[hybrid DFT (HSE06)] carborundum (#61): formation energy = -0.2 eV/atom; vs experimental value: SiC (3C, F-43m): formation enthalpy = -0.325 eV/atom (298 K)
[DFT (r2SCAN)] Mo3KSe3 (#176): density = 5.70 g/cm³, energy above competing phases = -113 meV/atom, cohesive energy = 4.46 eV/atom
[Boltzmann equation in r²SCAN] Ba2InTaO6 (Fm-3m), temperature: 300: mean lattice thermal conductivity at 300 K by the Boltzmann equation in r2SCAN = 6.91 W/(m K), lattice thermal conductivity in r2SCAN at 300 K in the worst direction = 6.90 W/(m K), ratio of the best direction's lattice thermal conductivity to the worst's at 300 K by the Boltzmann equation in r2SCAN = 1.00, mean width of the phonons, as a share of their frequency, at 300 K by the Boltzmann equation in r2SCAN = 1.99 %, share of the lattice thermal conductivity that is tunnelling between modes at 300 K by the Boltzmann equation in r2SCAN = 5.37 %
[DFT (r2SCAN)] GaAlF6 (P312): density = 4.26 g/cm³, energy above competing phases = 38 meV/atom, cohesive energy = 4.81 eV/atom